Calculated properties

Crystal; Space group; Case; Functional; Remark; Length of the most stretched W–Si bond at 17.5% shear strain [Å]; Length of the most stretched W–Si bond at 21% shear strain [Å]; Length of the most stretched W–Si bond at 24.5% shear strain [Å]; Length of the most stretched W–Si bond at 28% shear strain [Å]; Length of the most stretched W–Si bond at 29.8% shear strain [Å]; Length of the most stretched W–Si bond at 31.5% shear strain [Å]
WSi2; I4/mmm; C11b structure, in shear on (010) along [100], other stresses relaxed; r²SCAN; past the first instability in r2SCAN; 2.825; 2.876; 2.928; 2.982; 3.009; 3.034